First-principles data

formula	symmetry	system	method	bulk modulus K [GPa]
LaY2ScP4	Imma	Imma order with 62% unlike pairs	PET-OMat-S (machine-learned potential)	80